DFT results

1. tetragonal (P42/nmc) Hf0.5Zr0.5O2 with Sr on 3.12% of the cation sites and compensating vacancies on 1.56% of the O sites, clamped to the polar phase's (001) plane at 0% biaxial strain, in its own lowest orientation, one quasi-random Zr16Hf15SrO63 cell: r2SCAN+rVV10 (remark: this method missed its lab check; the tetragonal cell is distorted, and is tetragonal only on average) mean static permittivity (at fixed strain) 34.2, static permittivity normal to the film (at fixed strain, with its fourfold axis in the film's plane) 45.0, lowest principal static permittivity (at fixed strain) 20.4, middle principal static permittivity (at fixed strain) 33.4, highest principal static permittivity (at fixed strain) 48.8
2. monoclinic (P21/c) HfO2 with N on 1.56% of the anion sites and F on 1.56% of the anion sites, no applied stress or strain, modeled with a Hf32O62NF cell: hybrid DFT (HSE06) mean static permittivity (at fixed strain) 16.8, lowest principal static permittivity (at fixed strain) 14.4, middle principal static permittivity (at fixed strain) 17.4, highest principal static permittivity (at fixed strain) 18.8
3. tetragonal (P42/nmc) HfO2 with Mg on 3.12% of the cation sites and compensating vacancies on 1.56% of the O sites, clamped to the polar phase's (001) plane at +1% biaxial strain, in its own lowest orientation, one quasi-random Hf31MgO63 cell: DFT (PBEsol) (remark: the same calculation in r2SCAN+rVV10 missed its lab check; the tetragonal cell is distorted, and is tetragonal only on average) mean static permittivity (at fixed strain) 29.1, static permittivity normal to the film (at fixed strain, with its fourfold axis in the film's plane) 32.1, lowest principal static permittivity (at fixed strain) 21.2, middle principal static permittivity (at fixed strain) 29.5, highest principal static permittivity (at fixed strain) 36.6
4. HfO2:Zr (space group P42/nmc, 25 at.% Zr on a cation basis, dopants successively filling neighboring cation planes ⊥ the polar phase's a axis), no applied stress or strain, modeled with a Hf24Zr8O64 cell: DFT (r2SCAN) (remark: the same calculation in r2SCAN+rVV10 missed its lab check; functionals disagree widely) mean static permittivity (at fixed strain) 111.3, lowest principal static permittivity (at fixed strain) 17.0, middle principal static permittivity (at fixed strain) 153.6, highest principal static permittivity (at fixed strain) 163.3